Computed values

Task: estimate the PBEsol on HSE06 geometries result for hafnium-site palladium in monoclinic HfO2 (P21/c) (charge +2, spin 1, about C1 symmetry, nucleus: Hf with 7 O at 2.02 to 2.29 Å, 2.29 Å from the atom with the most spin) (remark: hardly checked against measurements for such a metal; the isotropic part lacks core polarization).
Answer: isotropic hyperfine coupling constant of ¹⁷⁷Hf -11.1 MHz and dipolar ¹⁷⁷Hf hyperfine coupling constant T (A∥ = a_iso + 2T) -0.30 MHz